formula & symmetry & functional & cell volume per atom [Å^3/atom] \\
\hline
tetragonal NbIr2Cu & P4/mmm & r2SCAN meta-GGA & 14.4 \\
orthorhombic Ag2Pd2Al3 & Imm2 & r²SCAN+D3(BJ) & 15.1 \\